1. monolayer CaFI stacked on monolayer Mo0.25W0.75Se2: HSE06 with r2SCAN's spin-orbit shift calculated lower sheet's gap 1.74 eV, calculated upper sheet's gap 5.25 eV
2. monolayer WTe2 stacked on monolayer Mo0.25W0.75S2: HSE06 with r2SCAN's spin-orbit shift calculated lower sheet's gap 2.05 eV, calculated upper sheet's gap 1.14 eV